r2SCAN+rVV10 run on Fm-3m PbSe(111) on P-62m CaAgAs(10-10) finished: work of separation = 1.35 J/m2, shortest interatomic distance across the interface = 3.00 angstrom, interface dipole = 0.507 eV
r2SCAN+rVV10 run on Cmcm CsCuO(010) on R-3m CuInO2(01-12), fit 2 finished: work of separation = 0.937 J/m2, shortest interatomic distance across the interface = 2.20 angstrom, interface dipole = -3.62 eV